Calculated properties

With HSE06 with spin–orbit coupling, we obtain for In0.1875Ga0.8125As0.25Sb0.75/AlAs on In0.49Ga0.51As(110) a barrier height for electrons going from In0.1875Ga0.8125As0.25Sb0.75 to AlAs of 0.136 eV and a computed energy gap of AlAs of 1.83 eV.
With HSE06 with spin–orbit coupling, we obtain for Si0.625Ge0.375/Si0.9375Ge0.0625 on Si(001) a barrier height for electrons going from Si0.625Ge0.375 to Si0.9375Ge0.0625 of -0.109 eV, a barrier height for holes going from Si0.625Ge0.375 to Si0.9375Ge0.0625 of 0.326 eV, a computed energy gap of Si0.625Ge0.375 of 0.856 eV and a computed energy gap of Si0.9375Ge0.0625 of 1.07 eV.